Computed values

## θ-aluminium oxide in C2/m, No. 12, complex of a H interstitial and a H interstitial (Hᵢ–Hᵢ), charge +1, spin 1/2, about C1 symmetry, nucleus: O with 4 Al at 1.82 to 2.00 Å, 2.25 Å from the atom with the most spin
r2SCAN on HSE06 geometries results
remark: this charge is never the stable one; in a test radical the isotropic part was over 25% off the all-electron value
isotropic hyperfine parameter a for ¹⁷O: -24.4 MHz
uniaxial hyperfine constant b of the oxygen-17 nucleus (A∥ = a + 2b): -5.35 MHz

## CH₃–Si(111) with 100% coverage of the atop sites, surface Si atom (bonded to C and 2 Si, and to O of the adsorbate; 1.6 Å below the adsorbate-free surface's top heavy atom) beside reacted RuO4 (split into HORu (with H from the slab, on C) and 3 × O (on Si)), adsorption density 0.87 nm⁻²
r2SCAN ΔSCF on r2SCAN+rVV10 geometries results
remark: its lab check passed, but had no case like this; other products may be lower
BE(Si 2p3/2) relative to E_vac of the surface prior to adsorption (single-line experimental calibration): 104.16 eV
Si 2p3/2 chemical shift referenced to the substrate's own Si 2p3/2 line: 1.11 eV
Si 2p3/2 CLS in the initial-state approximation, relative to the substrate peak: 0.59 eV
relaxation contribution to the Si 2p3/2 chemical shift with respect to the substrate peak: 0.52 eV

## zinc cluster (n = 6) on a bare InP(110) substrate, most stable cluster geometry obtained, surface reaction not included
GGA-PBEsol results
remark: the same calculation in r2SCAN+rVV10 missed its lab check
energy per atom above the bulk-metal reference: 0.48 eV
E_b/n relative to isolated gas-phase atoms (positive = bound): 1.10 eV
dissociation energy into adsorbed 4-atom and 2-atom clusters: 0.55 eV
dissociation energy into adsorbed 3-atom and 3-atom clusters: -0.13 eV

## GaF3(01-12) at its fivefold site, reaction GaH3* → Ga vacancy + GaH3(g) at a top Ga atom (originally bonded to 5 F), 2.01 nm² cell
ωB97M-V//r2SCAN+rVV10 results
remark: not checked against measurements; a state may be metastable
energy to desorb the etch product: 2.27 eV

## m-hafnium dioxide, substitutional vanadium impurity at the Hf site, charge 0, spin 1/2, about C1 symmetry, nucleus: Hf with 7 O at 2.04 to 2.24 Å, 3.39 Å from the atom with the most spin
PBEsol on HSE06 geometries results
site spin magnetisation (Voronoi-cell integration): 0.004 electrons

## solution-phase oxidation of the Si-Si linkage of Si(OH)₃-Si(OH)₃ (a molecular cluster representing silicon) by H₂O₂ in water, stepwise oxidation mechanism, 3 additional explicit waters, etchant concentration 1 mol/L
PBE0-D3(BJ)/SMD//B3LYP-D4 results
remark: this method missed its lab check; the change with temperature is unreliable
log10 of the reaction rate per bond in 1/s from the Eyring equation at 80 °C with 1 M etchant: 0.2

## a-HfO₂ on a-InGaZn₄O₇, O atom (bonded to 3 Hf at 2.02 to 2.23 Å; 0.6 Å from the defect's centre; 3.7 Å into the amorphous HfO2 from the interface) at an O vacancy (charge +2; 3.7 Å into the amorphous HfO2 from the interface) in a stack
r2SCAN ΔSCF on HSE06 geometries results
remark: atoms' shifts narrowly missed their lab check; one small model of the interface; includes a wider rearrangement of the stack; atoms move off their sites; the defect has rebonded away from its first site
O 1s BE shift (reference: mean peak position inside the amorphous HfO₂, defect absent): 0.66 eV

## amorphous In-Ga-Zn-O (In:Ga:Zn = 2:1:2), O atom (bonded to 1 Ga and 2 Zn; 3.06 Å from the defect) at interstitial H (charge -1; as a hydroxyl; nearest metals Ga at 2.3 Å, Zn at 2.4 Å, In at 2.9 Å, Zn at 3.1 Å and In at 3.3 Å)
LAK on r2SCAN geometries results
remark: such values missed their lab check; a learned potential made the glass; the structure isn't a minimum in HSE06; metals trap two of the electrons, and in HSE06 such forms are almost never as stable as charge +1; includes a lasting rearrangement of the glass
¹⁷O quadrupole coupling C_Q (eQV_zz/h): 3.70 MHz

## amorphous In-Ga oxide (In:Ga = 2:1), O atom (bonded to 4 Ga at 1.90 to 2.15 Å), defect-free, quenched sample 4
LAK on r2SCAN geometries results
remark: such values missed their lab check; a learned potential made the glass
¹⁷O quadrupole coupling C_Q (eQV_zz/h): 1.43 MHz

## wurtzite AlN in P63mc, Hf on Al's site next to a vacancy of N, charge -1, spin 1/2, about C1 symmetry, nucleus: Al with 4 N at 1.87 to 1.90 Å, 5.28 Å from the atom with the most spin
HSE06 hybrid DFT results
aluminum-27 nuclear quadrupole coupling eQV_zz/h: 2.17 MHz
quadrupolar asymmetry parameter η_Q: 0.88
site spin magnetisation (Voronoi-cell integration): 0.010 electrons
PAW-sphere s spin population of the atom: 0.003 electrons
net p-electron spin within the atom's projector augmented-wave sphere: 0.004 electrons
integrated d spin density inside the atomic PAW sphere: 0.001 electrons

## cation-codoped polar orthorhombic ZrO₂ containing Y (6.25% of cation sites) and Nb (6.25% of cation sites), film orientation (001), biaxial strain +2%, one Zr₂₈Y₂Nb₂O₆₄ SQS, switching path: uniform, polar ↔ spacer layer swap
GGA-PBEsol results
remark: not checked against measurements
ferroelectric switching energy barrier: 11.4 meV per formula unit
end-point energy difference of the switching path (final minus initial) at fixed dopant arrangement: -1.6 meV per formula unit
spontaneous polarization P_s (half the switched charge along c): 45.3 μC/cm²

## amorphous indium gallium oxide with an atomic In:Ga ratio of 1:5, O atom (bonded to 3 Ga; 3.00 Å from the defect) at an O vacancy (charge +2; the missing O was bonded to 3 Ga; nearest metals Ga at 1.7 Å, Ga at 2.1 Å, Ga at 2.2 Å, Ga at 2.5 Å and Ga at 3.3 Å)
r2SCAN meta-GGA results
remark: such values missed their lab check; a learned potential made the glass
¹⁷O quadrupole coupling C_Q (eQV_zz/h): 5.90 MHz
η_Q: 0.08

## gaseous PdF(hfac)⁺, doublet, cation of: fluoro(hexafluoroacetylacetonato)palladium
B2GP-PLYP-D3(BJ)//ωB97X-D3(BJ) results
remark: spin-contaminated
electronic energy difference E(quartet) − E(doublet): 0.40 eV

## Nd-doped antipolar orthorhombic Pbca HfO₂ with 6.25% Nd on the cation sites and 1.56% charge-compensating O vacancies on the O sites, -2% biaxial strain relative to the polar phase's (001) plane, lowest-energy orientation for this phase, one Hf₃₀Nd₂O₆₃ SQS cell
r2SCAN+rVV10 results
remark: not checked against measurements
min(a_pc, b_pc, c_pc): 4.940 angstrom
intermediate pseudocubic lattice constant: 5.153 angstrom
longest pseudocubic lattice parameter: 5.255 angstrom

## amorphous gallium zinc oxide with an atomic Ga:Zn ratio of 5:1, Ga atom (neighbours O at 1.85, 1.88, 1.90 and 1.94 Å; nearest metal Ga at 2.87 Å; 3.09 Å from the defect) at interstitial H (charge +1; as a hydroxyl; nearest metals Ga at 2.4 Å, Zn at 2.5 Å, Ga at 3.0 Å, Ga at 3.1 Å and Ga at 3.2 Å)
HSE06 on r2SCAN geometries results
remark: such values missed their lab check; a learned potential made the glass
C_Q(⁷¹Ga): 33.8 MHz
η_Q: 0.14

## gallium(III) arsenide (GaAs), complex of a substitutional Se impurity at the As site and a substitutional Si impurity at the As site (SeAs–SiAs), charge 0, atom: Ga with 1 Si at 2.37 Å, 2 As at 2.45 Å and 1 Se at 2.60 Å, 2.4 Å from the defect
HSE06 ΔSCF on r2SCAN geometries results
remark: such values missed their lab check, which had only other elements; one k-point can split like atoms by about 0.3 eV
ΔBE(Ga 2p) vs. defect-free bulk: -0.04 eV

## single Cu adatom on the Al(111) surface whose outermost layer is one-quarter Pb
transition-state theory on PBEsol with r2SCAN+rVV10's prefactor results
remark: not checked against measurements; the adatom is metastable, as it's lower once it enters or rearranges the surface; the added element's arrangement is assumed
hopping rate per path in the easiest direction at 25 °C: 2.0 s⁻¹
hopping rate per path in the easiest direction at 100 °C: 600 s⁻¹
hopping rate per path in the easiest direction at 250 °C: 390000 s⁻¹
hopping rate per path in the easiest direction at 400 °C: 1.4e+07 s⁻¹

## amorphous SiOCN containing 11 atomic percent hydrogen (modeled as Si₄₀O₄₀N₁₈C₁₀H₁₄), reaction Si-O + H2S → Si-SH + H-O of one molecule with one Si-O bond, at one 1.66 Å bond picked as typical, with the attacked Si bonded to 2 O, 1 N and 1 C, and the leaving O to 2 Si at an angle of 120° to the bond, before the molecule comes
r2SCAN+rVV10 results
remark: the glass is a bond-switching model
Bader charge on the attacked Si atom: 3.07 e
q_Bader(leaving O): -1.63 e

## amorphous In-Ga-Zn-O (In:Ga:Zn = 10:1:1), In atom (neighbours O at 2.05, 2.20 and 2.20 Å; nearest metal Zn at 2.90 Å; 2.78 Å from the defect) with the most spin in its sphere at an O vacancy holding one H (charge 0; as H on metal; the missing O was bonded to 3 In and 1 Ga; nearest metals Ga at 1.8 Å, In at 2.3 Å, In at 2.5 Å, In at 2.8 Å and In at 3.5 Å)
HSE06 on r2SCAN geometries results
remark: not checked against measurements; a learned potential made the glass; it may ionize in a larger cell; this method's Ga and In couplings were 30 to 70% too small in two measured radicals; the isotropic part lacks core polarization; this form is never the stable one in HSE06
¹¹⁵In isotropic hyperfine coupling constant: 6979 MHz
weakest principal hyperfine coupling to the indium-115 nucleus: 6883 MHz
intermediate-magnitude principal value of the ¹¹⁵In hyperfine tensor: 6886 MHz
¹¹⁵In hyperfine coupling tensor principal component (largest in magnitude): 7167 MHz

## amorphous indium zinc oxide with an atomic In:Zn ratio of 1:1, O atom (bonded to 2 In and 2 Zn; 2.76 Å from the defect) at interstitial H (charge -1; as a hydroxyl; nearest metals Zn at 2.5 Å, Zn at 2.7 Å, In at 2.8 Å, In at 2.8 Å and In at 3.0 Å)
LAK on r2SCAN geometries results
remark: such values missed their lab check; a learned potential made the glass; it may ionize in a larger cell; metals trap two of the electrons, and in HSE06 such forms are almost never as stable as charge +1
¹⁷O quadrupole coupling C_Q (eQV_zz/h): -2.00 MHz

## additional F atom in a-Ta₇₅Si₂₅, one supercell, highest-energy transition state of the easiest percolating path, with Ta atoms at 2.10, 2.11 and 2.47 Å
r2SCAN meta-GGA results
remark: a learned potential made the glass
Bader effective charge of F: -0.85 e
approximate partial volume of F: 11.6 Å³
greatest distance moved by a host atom (one of the silicon atoms): 1.14 angstrom

## reaction Rh(EtCp)(chd)* → Rh(cyclo[CH2CHCHCHCHCH])(EtCp)* + H* on Rh(211) precovered with 11.2 H per nm², 1.78 nm² cell, chd: 1,3-cyclohexadiene
optB88-vdW//rev-vdW-DF2 results
remark: the same calculation in rev-vdW-DF2 missed its lab check on clean surfaces' barriers; the barrier may be far too high, as the path may not begin at the reactant's lowest pose; only an estimate, as no saddle converged; it binds differently on the clean surface; further bonds break past the saddle
ΔE_TS relative to the clean surface (gas-phase reference for both): 1.21 eV

## zinc blende AlN co-doped with 8.33% In and 8.33% Gd on the cation sites, stress-free, Al₄₀In₄Gd₄N₄₈ SQS supercell, one configuration
GGA-PBEsol results
remark: not checked against measurements
ΔE vs. wurtzite (B4): 45.4 meV per formula unit

## the reaction Cu(P(CH3)3)(acac)* → Cu(CH3C(O)CHC(CH2)O)(P(CH3)3)* + H* on Al/Cu-terminated η2-CuAl(001) (axes b < c < a), acac: acetylacetonate
r2SCAN+rVV10//rev-vdW-DF2 results
remark: this method puts whole depositions too far uphill; a bond is so stretched that an adsorbate may be little more than its pieces
surface reaction energy ΔE, each adsorbate in its own cell: -0.66 eV

## zinc-blende ZnS(110) with 1 ML H₂S relative to surface Zn, 1/3 ML of it dissociated into SH and H, reaction S-H* + Si2Cl6 → S-Si(SiCl3)Cl2* + HCl (first ligand exchange; SiCl3 = trichlorosilyl), 1.22 nm² slab cell
transition-state theory on rev-vdW-DF2//r2SCAN+rVV10 results
remark: r2SCAN+rVV10 missed its lab check on barriers; the reference surface relaxed to a lower form
base-10 logarithm of the rate constant (s⁻¹) at 300 °C, with the adsorbed state as the initial state: 6.3
base-10 logarithm of the rate constant (s⁻¹) at 400 °C, with the adsorbed state as the initial state: 7.0

## SiH₃Cl* dissociation into SiH₃* and Cl* on the Si-terminated (112) surface of tetragonal MoSi₂ with 16.9 preadsorbed F atoms per nm², simulation cell of 1.24 nm² in the surface plane
harmonic transition-state theory on r2SCAN+rVV10//rev-vdW-DF2 results
remark: the same calculation in rev-vdW-DF2 missed its lab check on clean surfaces' barriers; the surface itself rearranges; the layer rearranges into a higher form than its reference, and a lower one may exist; the layer has a lower arrangement that the search missed; may include a further rebuilding of the surface
common logarithm of the rate constant of the back reaction in s⁻¹ per site, at 300 °C and unit coverages: -1.8

## one Au adatom on adsorbate-free wurtzite ZnO(101̄0)
transition-state theory on PBEsol with r2SCAN+rVV10's prefactor results
remark: the same calculation in r2SCAN+rVV10 missed its lab check on barriers
Γ_hop per path in the second easiest direction at 25 °C: 1200 s⁻¹
Γ_hop per path in the second easiest direction at 100 °C: 98000 s⁻¹
Γ_hop per path in the second easiest direction at 250 °C: 1.5e+07 s⁻¹
Γ_hop per path in the second easiest direction at 400 °C: 2.4e+08 s⁻¹

## gallium(III) nitride (GaN), complex of a substitutional Ge impurity at the Ga site and a F interstitial (Ge_Ga–Fᵢ), charge +1, spin 1/2, about C1 symmetry, nucleus: Ga with 4 N at 1.89 to 1.95 Å, 1.89 Å from the atom with the most spin
PBEsol on HSE06 geometries results
remark: this charge is never the stable one
⁶⁹Ga nuclear quadrupole coupling eQV_zz/h: 17.8 MHz
site spin magnetisation (Voronoi-cell integration): 0.001 electrons

## N adatom on Ir(111) with a preadsorbed methylcyclopentadienyl coverage of 1.9 nm⁻², simulation cell of 1.61 nm² in the surface plane
rev-vdW-DF2 results
remark: this method missed its lab check on clean surfaces; the clean surface's cell may differ in width
change in adsorbate binding energy from the clean surface (positive = weakened, negative = strengthened): 0.08 eV

## Ba-doped antipolar orthorhombic Pbca HfO₂ with 6.25% Ba on the cation sites and 3.12% charge-compensating O vacancies on the O sites, -2% biaxial strain relative to the polar phase's (111) plane, lowest-energy orientation for this phase, one Hf₃₀Ba₂O₆₂ SQS cell
HSE06 on r2SCAN+rVV10 geometries results
remark: not checked against measurements
calculated E_gap (counting any defect levels): 5.74 eV

## 3C-carborundum in F4̄3m, No. 216, substitutional vanadium impurity at the Si site, 3C polytype, charge 0, spin 1/2, about D2d symmetry, nucleus: C with 3 Si at 1.87 to 1.88 Å and 1 V at 1.96 Å, 1.96 Å from the atom with the most spin, mean of 4 alike
DD-PBE0 on HSE06 geometries results
carbon-13 contact hyperfine coupling: -17.1 MHz
dipolar ¹³C hyperfine coupling constant T (A∥ = a_iso + 2T): 0.72 MHz
site spin magnetisation (Voronoi-cell integration): -0.011 electrons

## magnesia (MgO), substitutional Ti impurity at the Mg site (TiMg), charge 0, spin 1, about C2h symmetry, nucleus: Ti with 6 O at 2.14 to 2.19 Å, part of the defect and with the most spin
r2SCAN on HSE06 geometries results
site spin magnetisation (Voronoi-cell integration): 1.665 electrons